Calculated properties

According to DFT-PBEsol, Sc$_{2}$TiZnN (P4/mmm, No. 123) (uniaxially strained by -1.5% along [001]) has a density of states within about 0.2 eV of the Fermi level of 0.526 states/eV per atom, an energy relative to the unstrained cell of 3.280 meV/atom and a uniaxial stress, positive in tension of -4.298 GPa.

According to MS-PBEl, Co$_{2}$Rh$_{5}$Pt (I4/mmm, No. 139) has a density of states within about 0.2 eV of the Fermi level of 0.938 states/eV per atom, a spin polarisation near the Fermi level of -20.87 % and a largest spin moment on one atom of 2.083 μB.

At the DFT-PBEsol level, Ni2Pd4Ge3 (Amm2) (-2% biaxial strain in the (001) plane) shows a density of states within about 0.2 eV of the Fermi level of 0.321 states/eV per atom, an energy relative to the unstrained cell of 5.065 meV/atom and a mean in-plane stress, positive in tension of -2.784 GPa.

At the DFT (LDA) level, Mn$_{2}$NiAl$_{3}$ (P4/mmm, No. 123) shows a density of states within about 0.2 eV of the Fermi level of 0.544 states/eV per atom, a spin polarisation near the Fermi level of -42.62 % and a largest spin moment on one atom of 1.895 μB.

According to OFR2, Ni$_{3}$In (I4/mmm, No. 139) has a density of states within about 0.2 eV of the Fermi level of 1.409 states/eV per atom and a mean Fermi velocity of 1.831 10⁵ m/s.

According to SCAN, In$_{2}$NBi (P3m1, No. 156) has a density of states within about 0.2 eV of the Fermi level of 0.367 states/eV per atom.

At the TM level, V2CrB6 (P6/mmm) shows a density of states within about 0.2 eV of the Fermi level of 0.427 states/eV per atom, a spin polarisation near the Fermi level of -2.54 % and a largest spin moment on one atom of 1.308 μB.

According to DFT-PBEsol, SrAuSn$_{2}$ (Cmcm, No. 63) (+2% strain along [100], no Poisson relaxation) has a density of states within about 0.2 eV of the Fermi level of 0.358 states/eV per atom, an energy relative to the unstrained cell of 1.679 meV/atom and a uniaxial stress, positive in tension of 1.208 GPa.

According to DFT-PBEsol, Mg2Pd6B (Fm-3m) (+1.5% uniaxial strain along [110]) has a density of states within about 0.2 eV of the Fermi level of 0.383 states/eV per atom, an energy relative to the unstrained cell of 1.544 meV/atom and a uniaxial stress, positive in tension of 2.282 GPa.

At the DFT-r2SCAN level, Sc$_{2}$CoAl$_{4}$Ge$_{2}$ (I4/mmm, No. 139) (-3.6% (100) biaxial strain, out-of-plane dimension fixed) shows a density of states within about 0.2 eV of the Fermi level of 0.240 states/eV per atom and a mean in-plane stress, positive in tension of -11.66 GPa.

At the rev-vdW-DF2 level, Zr4P3O (Cmmm) (+3.6% shear strain between [001] and [010]) shows a density of states within about 0.2 eV of the Fermi level of 0.542 states/eV per atom.

At the MS2 level, Co$_{2}$Al$_{3}$ (P$\bar{3}$m1, No. 164) (in the Co$_{2}$Ga$_{3}$ lattice) shows a density of states within about 0.2 eV of the Fermi level of 0.788 states/eV per atom.

According to DFT-r2SCAN, ordered In$_{1.5}$Ga$_{0.5}$S$_{2}$Te (Cm, No. 8) (under 1.5 GPa) (remark: doubtful: the average over energy may be far from the value at the Fermi level itself, and can even change the other way) has a density of states within about 0.2 eV of the Fermi level of 0.054 states/eV per atom.

According to DFT-r2SCAN, Au3In (Pmmn) (+1.5% biaxial strain in the (001) plane) has a density of states within about 0.2 eV of the Fermi level of 0.310 states/eV per atom and a mean in-plane stress, positive in tension of 1.404 GPa.

According to HSE12s, TiPtAg$_{2}$ (P2$_{1}$/m, No. 11) (in the TiPtCo$_{2}$ lattice) has a density of states within about 0.2 eV of the Fermi level of 0.438 states/eV per atom.

According to MS-PBEl, La4Ir3Ge (Pmm2) has a density of states within about 0.2 eV of the Fermi level of 0.607 states/eV per atom.

At the DFT-HSE06 level, MnP-type MoAs (+1.5% strain along [010], no Poisson relaxation) shows a density of states within about 0.2 eV of the Fermi level of 0.362 states/eV per atom, an energy relative to the unstrained cell of 3.073 meV/atom and a uniaxial stress, positive in tension of 4.068 GPa.

According to DFT-PBEsol, Sc$_{2}$O (I4$_{1}$/amd, No. 141) has a density of states within about 0.2 eV of the Fermi level of 0.766 states/eV per atom.

According to TM, PdCoNiAuIn$_{6}$ (Pm, No. 6) (+1.5% (001) biaxial strain) has a density of states within about 0.2 eV of the Fermi level of 0.359 states/eV per atom.

According to DFT-PBEsol, AuAg$_{2}$Sn$_{4}$ (C2/m, No. 12) (-1.5% (001) biaxial strain) has a density of states within about 0.2 eV of the Fermi level of 0.382 states/eV per atom, an energy relative to the unstrained cell of 3.317 meV/atom and a mean in-plane stress, positive in tension of -1.440 GPa.

According to DFT-r2SCAN, La$_{3}$LuBiSb$_{3}$ (Amm2, No. 38) has a density of states within about 0.2 eV of the Fermi level of 0.090 states/eV per atom.

At the DFT-PBEsol level, U (Im$\bar{3}$m, No. 229) shows a density of states within about 0.2 eV of the Fermi level of 3.366 states/eV per atom and a mean Fermi velocity of 3.384 10⁵ m/s.

According to DFT (LDA), MnNi5Al4 (P4/mmm) has a density of states within about 0.2 eV of the Fermi level of 0.540 states/eV per atom, a spin polarisation near the Fermi level of -11.50 % and a largest spin moment on one atom of 3.198 μB.

According to DFT-PBEsol, CsKBi$_{3}$ (Fmmm, No. 69) has a density of states within about 0.2 eV of the Fermi level of 0.305 states/eV per atom.

According to DFT-r2SCAN, MnAu3Mg (P21/m) (on the lattice of MnAu3Al) has a density of states within about 0.2 eV of the Fermi level of 0.343 states/eV per atom, a spin polarisation near the Fermi level of -20.30 % and a largest spin moment on one atom of 4.221 μB.

According to DFT-PBEsol, LaNiCuSi$_{2}$ (P4/nmm, No. 129) has a density of states within about 0.2 eV of the Fermi level of 0.392 states/eV per atom.

At the r2SCAN+D3(BJ) level, Hf2ReS3Se3 (Cm) shows a density of states within about 0.2 eV of the Fermi level of 0.170 states/eV per atom.

At the DFT-PBEsol level, ordered In$_{0.75}$Al$_{0.25}$Sb (P2/m, No. 10) shows a density of states within about 0.2 eV of the Fermi level of 0.601 states/eV per atom.

At the LAK level, RuCo (Pmma, No. 51) (in the RuIr lattice) shows a density of states within about 0.2 eV of the Fermi level of 1.096 states/eV per atom, a mean Fermi velocity of 2.845 10⁵ m/s, a spin polarisation near the Fermi level of -22.39 % and a largest spin moment on one atom of 2.203 μB.

At the DFT-PBEsol level, Cu$_{7}$Ag (Fm$\bar{3}$m, No. 225) shows a density of states within about 0.2 eV of the Fermi level of 0.317 states/eV per atom.

At the DFT-r2SCAN level, Hf$_{3}$IrPdIn$_{3}$ (P$\bar{6}$, No. 174) (-1% (11$\bar{2}$0) biaxial strain) shows a density of states within about 0.2 eV of the Fermi level of 0.371 states/eV per atom and a mean in-plane stress, positive in tension of -2.054 GPa.

At the vdW-DF level, RhNiAgAl$_{3}$ (Amm2, No. 38) shows a density of states within about 0.2 eV of the Fermi level of 0.357 states/eV per atom.